{"formula": "FeUS₃", "sg": "Cmcm, #63", "case": "uniaxial [001] strain of +1.6%", "xc": "PBEsol+SOC", "density of states within about 0.2 eV of the Fermi level [states/eV per atom]": 1.385, "largest spin moment on one atom [μB]": 1.516, "largest orbital moment on one atom, in size [μB]": 1.821}
{"formula": "In₄CuCo₂Ti₄", "sg": "P2/m, #10", "xc": "PBEsol+DMFT", "largest lasting moment of a d shell in the paramagnet [μB]": 0.203, "largest instantaneous moment of a d shell [μB]": 1.653, "mass enhancement of the quasiparticles": 1.230}
{"formula": "stannite-type CdCu₂GeTe₄", "xc": "r2SCAN meta-GGA", "volume [Å³ per atom]": 28.7}
{"formula": "Au₂InLuBa₂Te₆", "sg": "C2/m, #12", "xc": "HISS+SOC", "electron effective mass [electron masses]": 0.24}
{"formula": "AuAg2InSn4", "sg": "P-3m1", "xc": "MACE-MPA-0 (machine-learned potential)", "formation energy [eV per atom]": -0.01}
{"formula": "Cu₃NiCo₄", "sg": "R3̄m, #166", "case": "at 5 GPa", "xc": "r2SCAN meta-GGA", "density of states within about 0.2 eV of the Fermi level [states/eV per atom]": 0.791, "spin polarisation near the Fermi level [%]": -64.07, "largest spin moment on one atom [μB]": 1.851}
{"formula": "copper(I) telluride (Cu₂Te)", "sg": "Cmcm, #63", "case": "+2% (010) biaxial strain, out-of-plane dimension fixed", "xc": "r²SCAN+D4+SOC", "density of states within about 0.2 eV of the Fermi level [states/eV per atom]": 0.414, "energy relative to the unstrained cell [meV/atom]": 2.982, "mean in-plane stress, positive in tension [GPa]": 1.155}
{"formula": "In₂CuCe", "sg": "Cmcm, #63", "xc": "GGA-PBEsol", "density [g/cm³]": 8.326, "mean distance to the nearest neighbour [Å]": 2.801, "lattice constant a [Å]": 4.512, "lattice constant b [Å]": 10.71, "lattice constant c [Å]": 7.153, "mean distance from the Cu site to its 9 nearest neighbours [Å]": 2.897}